First-principles data

## amorphous In-Zn oxide (In:Zn = 5:1), O atom (bonded to 3 In and 1 Zn at 2.07 to 2.25 Å), defect-free, quenched sample 7
HSE06 on r2SCAN geometries results
remark: such values missed their lab check; a learned potential made the glass
¹⁷O NMR quadrupolar coupling parameter C_Q: 1.60 MHz

## film of Hf₀.₅Zr₀.₅O₂ on SiO₂-covered Si(001), O atom (bonded to 2 Si at 1.61 to 1.65 Å with an angle of 148°; 2.2 Å from the defect's centre; 1.1 Å into the amorphous SiO2 from the Si/SiO2 interface at the channel's upper face) at an O vacancy (charge 0; 0.1 Å into the amorphous SiO2 from the Si/SiO2 interface at the channel's upper face) in a stack
PBEsol ΔSCF on HSE06 geometries results
remark: atoms' shifts narrowly missed their lab check; one small model of the interface
defect-induced shift in the O 1s binding energy of the same atom: -0.08 eV
initial-state contribution to the O 1s core-level shift relative to the same atom without the defect: 0.12 eV
O 1s chemical shift due to final-state effects, relative to the same atom in the defect-free system: -0.20 eV

## V_O–N complex near the a-HfO₂/a-SiO₂ interface, 2.7 Å into the a-HfO₂ from interface 1
hybrid DFT (HSE06) results
remark: one site in one model
net spin magnetic moment in charge state -1: 0.00 μB
shortest bond distance from the N atom, to a neighbouring Hf, charge state -1: 1.981 Å
q_IAO(N), charge state -1: -0.92 e

## aluminium nitride, Ge-on-Al substitution next to a vacancy on the N sublattice, charge -1, spin 1/2, about Cs symmetry, nucleus: N with 4 Al at 1.89 to 1.98 Å, 1.98 Å from the atom with the most spin, mean of 2 alike
r2SCAN on HSE06 geometries results
remark: this charge is never the stable one; in a test radical the isotropic part was over 25% off the all-electron value
¹⁴N isotropic hyperfine coupling constant: 19.5 MHz
nitrogen-14 anisotropic hyperfine parameter (A∥ − a)/2: 1.41 MHz

## cubic zirconium(IV) carbide (Fm3̄m), B interstitial defect, energetically preferred site, B with 3 C and 1 Zr neighbors
DFT (r2SCAN) results
Bader charge on B: 0.95 e
QTAIM atomic basin volume of B: 4.3 Å3

## gas-phase dissociative electron attachment e⁻ + FeCpEt(CO)2 → FeCpEt(CO)⁻ (rearranged) + CO
B2GP-PLYP-D3(BJ)//ωB97X-D3(BJ) results
remark: not checked against measurements; the double hybrid and the other functionals disagree; spin-contaminated
thermochemical threshold at 0 K: 1.62 eV

## In-Ga-O in the amorphous phase (In:Ga at. ratio 1:2), O atom (neighbours Ga at 1.84 Å (which has 4 O), Ga at 2.08 Å (5 O), In at 2.11 Å (6 O)), quenched structure 7, no defects, broadening of 1 eV, energy axis shifted so the ZnO peak matches experiment
r2SCAN with half a core hole results
remark: such values missed their lab check; a learned potential made the glass
O K-edge XANES onset energy at σ = 0.25 Mb: 531.94 eV
O K-edge absorption centroid position in the 528–548 eV window: 538.70 eV
energy of the 1st of 3 peaks in the oxygen K-edge X-ray absorption spectrum: 535.3 eV
O K-edge absorption peak energy (2nd of 3 peaks): 539.1 eV
O K-edge XANES peak position (peak 3 of 3): 540.9 eV

## reaction O2* → 2 O* on Al/Cu-terminated η2-CuAl(001) (axes b < c < a)
harmonic transition-state theory on rev-vdW-DF2 results
remark: this method missed its lab check on barriers; the saddle has no imaginary mode on a rigid slab; it probably has a faster way to split; the saddle is mainly another motion than the bond's breaking
log10(k1/s⁻¹), forward step, T = 200 °C: 12.1
log10(k1/s⁻¹), forward step, T = 300 °C: 12.1
log10(k1/s⁻¹), forward step, T = 400 °C: 12.2
log10(k_rev/s⁻¹) at 300 °C, per site at unit coverages: -22.1
log10 of the fraction of gas-phase collisions with the surface that lead to reaction at 300 °C: 0.0

## GaMe3 adsorbed on 4H-SiC(000-1), with one H on each top C atom, molecular adsorption, coverage 1.02 nm⁻²
HSE06-D3//r2SCAN+rVV10 results
remark: not checked against measurements
adsorption energy, defined as E(adsorbate/surface) − E(surface) − E(free adsorbate): -0.59 eV

## α-cristobalite SiO₂(101) slab with 4.9 single Si–OH groups per square nanometer of surface, reaction O-AlMeCl* + H2O2 → O-AlCl(OOH)* + CH4 (co-reactant's ligand exchange; following O-H* + AlMe2Cl → O-AlMeCl* + CH4; the grafted Al is bonded to one O and one OH of the surface), A_cell = 1.63 nm²
HSE06-D3(BJ)//r2SCAN+rVV10 results
remark: not checked against measurements
initial-state adsorption energy ΔE_ads (negative if energetically favourable): -0.84 eV
energy of the separated products relative to the separated reactants: -1.34 eV
reaction energy at the best site found, after byproduct desorption and relative to the separated reactants: -1.43 eV
ΔE (separated reactants → adsorbed products, before desorption): -1.55 eV
energy cost of releasing the product molecule from the surface into the gas phase: 0.21 eV

## O-deficient, Al-doped monoclinic Hf₀.₂₅Zr₀.₇₅O₂ (P21/c), 6.25% of cation sites holding Al and 1.56% of O sites empty for charge neutrality, σ = 0, single SQS configuration, Zr₂₃Hf₇Al₂O₆₃
r2SCAN+rVV10 results
effective coordination number of O: 3.3
mean bond distance of O to its bonded neighbours: 2.116 Å

## amorphous 5:1:3 indium-gallium-zinc oxide, O atom (bonded to 3 In and 1 Zn; 2.89 Å from the defect) at an O vacancy (charge +2; the missing O was bonded to 2 In and 2 Zn; nearest metals In at 2.1 Å, Zn at 2.2 Å, In at 2.6 Å, Zn at 2.8 Å and In at 3.4 Å)
LAK on r2SCAN geometries results
remark: such values missed their lab check; a learned potential made the glass
¹⁷O NMR quadrupolar coupling parameter C_Q: -2.57 MHz